P vacancy near the HfO2/InP(001) (In-terminated) interface, 2.0 Å into the InP from interface 2, the lower cation-terminated (001) face of InP against HfO2, at a site bonded to 4 In
functional: DFT-HSE06
remark: one site in one model; one charge is only metastable; the defect moves or rebonds away from this site; not converged with the cell's size; this method missed its lab check; includes rebonding
vertical level above valence band of InP (charge -2 to -3): 2.09 eV
relaxation energy after the vertical transition (charge -2 to -3): 0.52 eV
vertical level above valence band of InP (charge -3 to -2): 0.87 eV
relaxation energy after the vertical transition (charge -3 to -2): 0.71 eV
mass-weighted displacement ΔQ between the charge states (-2/-3): 27.1 amu^½ Å

In_P near the Al2O3/In-terminated InP(001) interface, 4.7 Å into the InP from interface 2, the lower cation-terminated (001) face of InP against Al2O3, at a site bonded to 4 In
functional: DFT-HSE06
remark: one site in one model; includes a wider rearrangement of the stack; not converged with the cell's size; this method missed its lab check
vertical level above valence band of InP (charge +3 to +2): 0.77 eV
relaxation energy after the vertical transition (charge +3 to +2): 0.36 eV
vertical level above valence band of InP (charge +2 to +3): 0.06 eV
relaxation energy after the vertical transition (charge +2 to +3): 0.35 eV
mass-weighted displacement ΔQ between the charge states (+3/+2): 4.8 amu^½ Å